DFT results

SevenNet-0 (machine-learned potential) run on MgGa2HfO6 in R3, neutral O vacancy (site 2 of 2), 40-atom cell, from the pure elements finished: energy of formation = 4.92 eV
r²SCAN+rVV10 run on O1-NiO2 in P-3m1 finished: photon energy at which the absorption coefficient reaches 10 μm⁻¹ = 1.702 eV, R(589 nm) = 47.20 %, refractive index at 589 nm = 4.834, extinction coefficient κ (λ = 589 nm) = 1.608, refractive index at 193 nm = 0.829, extinction coefficient κ (λ = 193 nm) = 1.542
DFT-PBEsol run on HfAlC2 in P4/mmm, (110) surface, 6.8 Å film finished: calculated energy gap = 0.00 eV
HSE12+SOC run on InLaMgZn2 in I-4m2, (100) facet, 8.8 Å thick layer (remark: doubtful: it includes the strain energy of another functional's geometry) finished: surface formation energy = 1.07 J m⁻²
SCAN+rVV10 run on BaCrS2 in P4/nmm, Al replacing Cr, 1-in-8 replacement (remark: doubtful: the moment doesn't fit the electron count, so bands are partly filled on this k-mesh) finished: net μ_spin per cell = 3.42 μ_B, largest on-site spin moment = 3.717 μ_B
DFT-r2SCAN run on Br3Cl3HgInTl in P1 finished: ΘD (elastic) = 102.8 K
DFT (LDA) run on GeO in Imm2, 2D sheet, 4-layer slab finished: IP = 5.78 eV
AM05 run on AsNb4Ni in P4/mcc finished: density of states within about 0.4 eV of the Fermi energy = 0.883 states/eV per atom